the reaction CH3C(CH3)N* → CH3C(CH2)N* + H* on W(110); harmonic transition-state theory on optB88-vdW//rev-vdW-DF2 (remark: the same calculation in rev-vdW-DF2 missed its lab check on barriers); log10 of the forward rate constant in s⁻¹ at 200 °C: 7.2; log10 of the forward rate constant in s⁻¹ at 300 °C: 8.2; log10 of the forward rate constant in s⁻¹ at 400 °C: 8.9; log10 of the reverse rate constant in s⁻¹ at 300 °C, per site at unit coverages: 2.7
bond cleavage in CH3Cl* yielding CH3* + Cl* on ε-TaN(10-11) terminated by N atoms; harmonic transition-state theory on r²SCAN+rVV10//rev-vdW-DF2 (remark: the same calculation in rev-vdW-DF2 missed its lab check on barriers); log10 of the forward rate constant in s⁻¹ at 200 °C: 13.0; log10 of the forward rate constant in s⁻¹ at 300 °C: 13.1; log10 of the forward rate constant in s⁻¹ at 400 °C: 13.1; log10 of the reverse rate constant in s⁻¹ at 300 °C, per site at unit coverages: -11.6; log10 of the reaction probability per incident gas molecule at 300 °C: 0.0
reaction Ni(acac)2* → Ni(CH3C(O)CC(CH3)O)(acac)* + H* on Al/Ni-terminated NiAl(110) precovered with 1.8 acac per nm², 1.64 nm² cell, acac: acetylacetonate; harmonic transition-state theory on r²SCAN+rVV10//rev-vdW-DF2 (remark: the same calculation in rev-vdW-DF2 missed its lab check on clean surfaces' barriers; may be too fast, as any rise to the separated fragments isn't counted); log10 of the forward rate constant in s⁻¹ at 200 °C: 0.4; log10 of the forward rate constant in s⁻¹ at 300 °C: 2.6; log10 of the forward rate constant in s⁻¹ at 400 °C: 4.2; log10(sr) at 300 °C, with sr the reactive sticking coefficient without blocking by the layer: 0.0
Ru(C6H6)(ads) → Ru(ads) + C6H6(ads) on Ru(10-11); harmonic transition-state theory on rev-vdW-DF2 (remark: this method missed its lab check on barriers; an earlier saddle may be higher); log10 of the forward rate constant in s⁻¹ at 200 °C: 10.8; log10 of the forward rate constant in s⁻¹ at 300 °C: 11.2; log10 of the forward rate constant in s⁻¹ at 400 °C: 11.5; log10 of the reverse rate constant in s⁻¹ at 300 °C, per site at unit coverages: 7.9
surface reaction CH3CH2CH2_ads → CH3CHCH2_ads + H_ads on CoAl(110), Al/Co termination; harmonic transition-state theory on RPBE//rev-vdW-DF2; log10 of the forward rate constant in s⁻¹ at 200 °C: 9.7; log10 of the forward rate constant in s⁻¹ at 300 °C: 10.1; log10 of the forward rate constant in s⁻¹ at 400 °C: 10.4; log10 of the reverse rate constant in s⁻¹ at 300 °C, per site at unit coverages: 5.2
surface step MoOCl4* + B* → MoOCl3* + BCl* on the (321) face of molybdenum; harmonic transition-state theory on r²SCAN+rVV10//rev-vdW-DF2 (remark: the same calculation in rev-vdW-DF2 missed its lab check on barriers; a much lower path may exist; only an estimate, as no saddle converged; further bonds break past the saddle); lg(kf/s⁻¹) at 200 °C, site-normalised, unit coverages: -6.8; lg(kf/s⁻¹) at 300 °C, site-normalised, unit coverages: -3.4; lg(kf/s⁻¹) at 400 °C, site-normalised, unit coverages: -1.0; log10 of the reverse rate constant in s⁻¹ at 300 °C, per site at unit coverages: -11.7
surface reaction RhH(PF3)2_ads → Rh(PF3)2_ads + H_ads on RhAl(110), Al/Rh termination; harmonic transition-state theory on r²SCAN+rVV10//rev-vdW-DF2 (remark: the same calculation in rev-vdW-DF2 missed its lab check on barriers); log10 of the forward rate constant in s⁻¹ at 200 °C: 12.9; log10 of the forward rate constant in s⁻¹ at 300 °C: 13.0; log10 of the forward rate constant in s⁻¹ at 400 °C: 13.0; log10 of the reverse rate constant in s⁻¹ at 300 °C, per site at unit coverages: 10.5
elementary step CH2NH2* → CH2* + NH2* on HfN(100) with mixed Hf/N termination; harmonic transition-state theory on rev-vdW-DF2 (remark: this method missed its lab check on barriers; the program warned about an electronic state); log10 of the forward rate constant in s⁻¹ at 200 °C: 3.6; log10 of the forward rate constant in s⁻¹ at 300 °C: 5.5; log10 of the forward rate constant in s⁻¹ at 400 °C: 6.8; log10 of the reverse rate constant in s⁻¹ at 300 °C, per site at unit coverages: 2.9
elementary step Al(C2H5)Cl* → AlCl* + C2H5* on IrAl(110) with mixed Al/Ir termination; harmonic transition-state theory on RPBE//rev-vdW-DF2; log10 of the forward rate constant in s⁻¹ at 200 °C: 5.0; log10 of the forward rate constant in s⁻¹ at 300 °C: 6.3; log10 of the forward rate constant in s⁻¹ at 400 °C: 7.2; log10 of the reverse rate constant in s⁻¹ at 300 °C, per site at unit coverages: 4.7
cleavage of the bond between Ti and the CH3CH(CH2)CH3 ligand in Ti(CH3CH(CH2)CH3)I3* giving TiI3* and CH3CH(CH2)CH3* on Al-terminated γ-TiAl(110); harmonic transition-state theory on rev-vdW-DF2 (remark: this method missed its lab check on barriers); log10 of the forward rate constant in s⁻¹ at 200 °C: 8.9; log10 of the forward rate constant in s⁻¹ at 300 °C: 9.6; log10 of the forward rate constant in s⁻¹ at 400 °C: 10.1; log10 of the reverse rate constant in s⁻¹ at 300 °C, per site at unit coverages: 8.5
the reaction EtCpH* → (EtCp)* + H* on Ir(211), EtCpH: 1-ethylcyclopentadiene; harmonic transition-state theory on rev-vdW-DF2 (remark: this method missed its lab check on barriers); log10 of the forward rate constant in s⁻¹ at 200 °C: 6.9; log10 of the forward rate constant in s⁻¹ at 300 °C: 8.0; log10 of the forward rate constant in s⁻¹ at 400 °C: 8.7; log10 of the reverse rate constant in s⁻¹ at 300 °C, per site at unit coverages: 4.0; log10 of the reaction probability per incident gas molecule at 300 °C: 0.0
reaction cyclo[CCHCHCHCH]* → CHCHCHCHC* on Ni/Si-terminated NiSi(010) (axes b < a < c); harmonic transition-state theory on r²SCAN+rVV10//rev-vdW-DF2 (remark: the same calculation in rev-vdW-DF2 missed its lab check on barriers); log10 of the forward rate constant in s⁻¹ at 200 °C: -2.6; log10 of the forward rate constant in s⁻¹ at 300 °C: 0.0; log10 of the forward rate constant in s⁻¹ at 400 °C: 1.8
the reaction Al(CH3)3Cl* + Ta(CH3)3Cl* → Ta(CH3)4Cl* + Al(CH3)2Cl* on Al-terminated Al3Ta(110); harmonic transition-state theory on optB88-vdW//rev-vdW-DF2 (remark: the same calculation in rev-vdW-DF2 missed its lab check on barriers; only an estimate, as no saddle converged); lg(kf/s⁻¹) at 200 °C, site-normalised, unit coverages: -4.9; lg(kf/s⁻¹) at 300 °C, site-normalised, unit coverages: -2.1; lg(kf/s⁻¹) at 400 °C, site-normalised, unit coverages: -0.1; log10 of the reverse rate constant in s⁻¹ at 300 °C, per site at unit coverages: 4.3
Cl atom transfer from adsorbed SiClI to the Si-terminated CoSi2(111) surface, leaving SiI*; harmonic transition-state theory on r²SCAN+rVV10//rev-vdW-DF2 (remark: the same calculation in rev-vdW-DF2 missed its lab check on barriers); log10 of the forward rate constant in s⁻¹ at 200 °C: 4.9; log10 of the forward rate constant in s⁻¹ at 300 °C: 6.3; log10 of the forward rate constant in s⁻¹ at 400 °C: 7.3; log10 of the reverse rate constant in s⁻¹ at 300 °C, per site at unit coverages: 4.2
the reaction H2O* → OH* + H* on Al-terminated θ-CuAl2(001); harmonic transition-state theory on rev-vdW-DF2 (remark: this method missed its lab check on barriers); log10 of the forward rate constant in s⁻¹ at 200 °C: 10.9; log10 of the forward rate constant in s⁻¹ at 300 °C: 11.2; log10 of the forward rate constant in s⁻¹ at 400 °C: 11.4; log10 of the reverse rate constant in s⁻¹ at 300 °C, per site at unit coverages: 2.0; log10 of the reaction probability per incident gas molecule at 300 °C: -0.1
reaction Ti(CH2)(CH3)Cp2* → Ti(CH3)Cp2* + CH2* on Si-terminated C54-TiSi2(111); harmonic transition-state theory on r²SCAN+rVV10//rev-vdW-DF2 (remark: the same calculation in rev-vdW-DF2 missed its lab check on barriers); log10 of the forward rate constant in s⁻¹ at 200 °C: 3.9; log10 of the forward rate constant in s⁻¹ at 300 °C: 5.5; log10 of the forward rate constant in s⁻¹ at 400 °C: 6.5; log10 of the reverse rate constant in s⁻¹ at 300 °C, per site at unit coverages: 6.5
elementary step CH2NH2* → CH2* + NH2* on Al3Sc(111) with mixed Al/Sc termination; harmonic transition-state theory on optB88-vdW//rev-vdW-DF2 (remark: the same calculation in rev-vdW-DF2 missed its lab check on barriers); log10 of the forward rate constant in s⁻¹ at 200 °C: 2.4; log10 of the forward rate constant in s⁻¹ at 300 °C: 4.3; log10 of the forward rate constant in s⁻¹ at 400 °C: 5.6; log10 of the reverse rate constant in s⁻¹ at 300 °C, per site at unit coverages: -6.3
the reaction Ru(chd)* → Ru* + chd* on Ru/Si-terminated CsCl-type RuSi(110), chd: 1,3-cyclohexadiene; harmonic transition-state theory on optB88-vdW//rev-vdW-DF2 (remark: the same calculation in rev-vdW-DF2 missed its lab check on barriers; only an estimate, as no saddle converged); log10 of the forward rate constant in s⁻¹ at 200 °C: -7.7; log10 of the forward rate constant in s⁻¹ at 300 °C: -4.2; log10 of the forward rate constant in s⁻¹ at 400 °C: -1.7; log10 of the reverse rate constant in s⁻¹ at 300 °C, per site at unit coverages: 6.0
Br atom transfer from adsorbed SiBr2 to the Si-terminated Mo3Si(110) surface, leaving SiBr*; harmonic transition-state theory on rev-vdW-DF2 (remark: this method missed its lab check on barriers); log10 of the forward rate constant in s⁻¹ at 200 °C: 10.3; log10 of the forward rate constant in s⁻¹ at 300 °C: 10.7; log10 of the forward rate constant in s⁻¹ at 400 °C: 11.1; log10 of the reverse rate constant in s⁻¹ at 300 °C, per site at unit coverages: 9.7; log10 of the reaction probability per incident gas molecule at 300 °C: 0.0
loss of one H atom from adsorbed NH2 to the Pt(111) surface, leaving NH* and H*; harmonic transition-state theory on r²SCAN+rVV10//rev-vdW-DF2 (remark: the same calculation in rev-vdW-DF2 missed its lab check on barriers); log10 of the forward rate constant in s⁻¹ at 200 °C: 3.1; log10 of the forward rate constant in s⁻¹ at 300 °C: 4.9; log10 of the forward rate constant in s⁻¹ at 400 °C: 6.1; log10 of the reverse rate constant in s⁻¹ at 300 °C, per site at unit coverages: 1.4
decomposition CH2NH2* → CH2NH* + H* over Si-terminated IrSi(011), indexed with b < a < c; harmonic transition-state theory on r²SCAN+rVV10//rev-vdW-DF2 (remark: the same calculation in rev-vdW-DF2 missed its lab check on barriers); log10 of the forward rate constant in s⁻¹ at 200 °C: 4.2; log10 of the forward rate constant in s⁻¹ at 300 °C: 5.8; log10 of the forward rate constant in s⁻¹ at 400 °C: 6.9; log10 of the reverse rate constant in s⁻¹ at 300 °C, per site at unit coverages: 5.3
loss of one O atom from adsorbed HCOOH to the Co(0001) surface, leaving CHOH* and O*; harmonic transition-state theory on rev-vdW-DF2 (remark: this method missed its lab check on barriers; the barrier may be far too high, as the path may not begin at the reactant's lowest pose); log10 of the forward rate constant in s⁻¹ at 200 °C: 4.2; log10 of the forward rate constant in s⁻¹ at 300 °C: 5.6; log10 of the forward rate constant in s⁻¹ at 400 °C: 6.5; log10 of the reverse rate constant in s⁻¹ at 300 °C, per site at unit coverages: 3.9; log10 of the reaction probability per incident gas molecule at 300 °C: -5.3
CHNH(ads) → CH(ads) + NH(ads) on Cu(111); harmonic transition-state theory on rev-vdW-DF2 (remark: this method missed its lab check on barriers); log10 of the forward rate constant in s⁻¹ at 200 °C: -3.2; log10 of the forward rate constant in s⁻¹ at 300 °C: -0.5; log10 of the forward rate constant in s⁻¹ at 400 °C: 1.4; log10 of the reverse rate constant in s⁻¹ at 300 °C, per site at unit coverages: 6.5
TaCl5 + SiH3 → TaCl4 + SiH3Cl reaction with all species adsorbed on Si-terminated TaSi2(10-12); harmonic transition-state theory on rev-vdW-DF2 (remark: this method missed its lab check on barriers; the barrier may be far too high, as the path may not begin at the reactant's lowest pose; further bonds break past the saddle); lg(kf/s⁻¹) at 200 °C, site-normalised, unit coverages: 2.5; lg(kf/s⁻¹) at 300 °C, site-normalised, unit coverages: 4.4; lg(kf/s⁻¹) at 400 °C, site-normalised, unit coverages: 5.7; log10 of the reverse rate constant in s⁻¹ at 300 °C, per site at unit coverages: 4.3
reaction Ni(EtCp)2* → Ni(cyclo[C(CHCH3)CHCHCHCH])(EtCp)* + H* on Ni-terminated δ-Ni2Si(100) (axes b < a < c); harmonic transition-state theory on r²SCAN+rVV10//rev-vdW-DF2 (remark: the same calculation in rev-vdW-DF2 missed its lab check on barriers); log10 of the forward rate constant in s⁻¹ at 200 °C: 7.2; log10 of the forward rate constant in s⁻¹ at 300 °C: 8.1; log10 of the forward rate constant in s⁻¹ at 400 °C: 8.8; log10 of the reverse rate constant in s⁻¹ at 300 °C, per site at unit coverages: -15.0; log10 of the reaction probability per incident gas molecule at 300 °C: 0.0
surface reaction PtF6(ads) + SiI3(ads) → PtF5(ads) + SiFI3(ads) on Si-terminated PtSi(011) (lattice parameters b < a < c); harmonic transition-state theory on r²SCAN+rVV10//rev-vdW-DF2 (remark: the same calculation in rev-vdW-DF2 missed its lab check on barriers; a pose with a barely broken bond is lower; no saddle, as the path falls straight to the products; further bonds break past the saddle); lg(kf/s⁻¹) at 200 °C, site-normalised, unit coverages: 13.0; lg(kf/s⁻¹) at 300 °C, site-normalised, unit coverages: 13.1; lg(kf/s⁻¹) at 400 °C, site-normalised, unit coverages: 13.1; log10 of the reverse rate constant in s⁻¹ at 300 °C, per site at unit coverages: 4.6
reaction Rh(acac)* + O* → Rh* + CH3C(O)2CHC(CH3)O* on Rh(211), acac: acetylacetonate; harmonic transition-state theory on optB88-vdW//rev-vdW-DF2 (remark: the same calculation in rev-vdW-DF2 missed its lab check on barriers); lg(kf/s⁻¹) at 200 °C, site-normalised, unit coverages: -4.1; lg(kf/s⁻¹) at 300 °C, site-normalised, unit coverages: -1.1; lg(kf/s⁻¹) at 400 °C, site-normalised, unit coverages: 0.9; log10 of the reverse rate constant in s⁻¹ at 300 °C, per site at unit coverages: 8.4
reaction MoO2Cl2* + SiCl3* → MoO2Cl* + SiCl4* on Mo/Si-terminated tetragonal MoSi2(110); harmonic transition-state theory on optB88-vdW//rev-vdW-DF2 (remark: the same calculation in rev-vdW-DF2 missed its lab check on barriers); lg(kf/s⁻¹) at 200 °C, site-normalised, unit coverages: 5.5; lg(kf/s⁻¹) at 300 °C, site-normalised, unit coverages: 6.9; lg(kf/s⁻¹) at 400 °C, site-normalised, unit coverages: 7.8; log10 of the reverse rate constant in s⁻¹ at 300 °C, per site at unit coverages: 10.4